Simulation summary

When Rb2GeP2 (space group Ibam, no. 72) is calculated with r²SCAN+rVV10, the conduction-band effective mass is 1.10 m_e.
When Li4Mn3V(PO4)4 (space group Pm) is calculated with r²SCAN+U, the conduction-band effective mass is 0.56 m_e.
We ran DFT-r2SCAN on CoBi4S7 (space group C2/m, no. 12) and found that its conduction-band effective mass is 13.00 m_e.
We ran r²SCAN+rVV10 on C20H17N3 (space group P21) and found that its conduction-band effective mass is 6.40 m_e.
When LiRb2Sb (space group Cmcm, no. 63) is calculated with r²SCAN+rVV10, the conduction-band effective mass is 0.20 m_e.
We ran r²SCAN+rVV10 on Al5CuTe8 (space group F-43m, no. 216) and found that its conduction-band effective mass is 0.63 m_e.
When PaFeGe2O8 (space group I-4m2, no. 119) is calculated with r²SCAN+U, the conduction-band effective mass is 25.00 m_e.
When Mg5NiO6 (space group C2/m) is calculated with r²SCAN+U, the conduction-band effective mass is 34.00 m_e.